DFT results

We ran rVV10 on a neutral sulfur antisite on the tellurium site (next to 3 W) in WVS3Te (No. 156) (36-atom cell) and found that its density of states within about 0.4 eV of the Fermi level is 0.317 states/eV per atom, its spin polarisation near the Fermi level is -32.36 %, its net spin moment of the cell is 5.027 μB and its largest spin moment on one atom is 0.777 μB. We ran DFT (PBEsol) on a substitutional silicon impurity at the chromium site in cubic Laves phase NbCr2 (1 in 16) and found that its substitution energy is -1.92 eV.